DFT results

At the BEEF-vdW level, RuIrW₂ (Cmmm, No. 65) (remark: doubtful: it includes the strain energy of another functional's geometry) shows a formation energy of -0.1 eV per atom.
At the hybrid DFT (HSE06) level, CuAuTa (P6̄m2, No. 187) shows a formation energy of 0.0 eV per atom.
According to hybrid DFT (HSE06), CuRh (P4/nmm, No. 129) (remark: doubtful: it includes the strain energy of another functional's geometry) has a formation energy of 0.0 eV per atom.
According to r2SCAN+rVV10, MoMgO₄ (C2/c, No. 15) has a formation energy of -2.5 eV per atom. As measured, MoMgO4 (C2/m) has a formation enthalpy of -1401.2 kJ/mol (298 K).
According to MS-B86bl, CsMgCuSe2 (Cmme) has a formation energy of -0.9 eV per atom.
At the DFT (r2SCAN) level, Cd₂Al₃ZnCa₃ (P6̄2m, No. 189) shows a formation energy of -0.3 eV per atom.
At the DFT (LDA) level, ZnPbSeTe (Cc, No. 9) (remark: doubtful: it includes the strain energy of another functional's geometry) shows a formation energy of -0.4 eV per atom.
According to rev-vdW-DF2, ZnCu₄Sc (F4̄3m, No. 216) has a formation energy of -0.2 eV per atom.
At the DFT (LDA) level, ReMnSrBa₂O₈ (R3m, No. 160) (remark: doubtful: it includes the strain energy of another functional's geometry) shows a formation energy of -2.5 eV per atom.
At the DFT (PBEsol) level, ReAgF6 (R-3) shows a formation energy of -1.8 eV per atom.
According to rMS-RPBEl, Zr₂SSeTe₂ (P3m1, No. 156) (remark: doubtful: it includes the strain energy of another functional's geometry) has a formation energy of -1.2 eV per atom.
According to DFT (PBEsol), Hg₃SbI₃ (Pm, No. 6) has a formation energy of -0.3 eV per atom.
According to MACE-MPA-0 (machine-learned potential), Hg₂LiBSe₄ (I4̄, No. 82) has a formation energy of -0.4 eV per atom.
According to DFT (r2SCAN), CdBeO₂ (Pmn2₁, No. 31) has a formation energy of -1.9 eV per atom.
At the r2SCAN-L level, WP (P6₃/mmc, No. 194) (started as wurtzite) shows a formation energy of 0.3 eV per atom.
According to MACE-MPA-0 (machine-learned potential), SnAlS₂ (I4/mcm, No. 140) has a formation energy of -0.7 eV per atom.